Crystal; Case; Method; Remark; IR intensity per cell with the field normal to the surface [km/mol]
α-cristobalite SiO2(101) with 4.9 single silanols per nm²; "band of the Si-O stretch of OH bonded to Si (mixed with the bend of OH bonded to Si; motion of the slab's own bonds; 5 modes per cell) at the reacting site before the step O-SiMe3* + AlMe3 → O-AlMe2* + SiMe4 (earlier: SiMe3(NMe2) binds at O-H and loses NMe2 as HNMe2), 1.6 nm² cell"; GGA-PBEsol; not checked against measurements; 340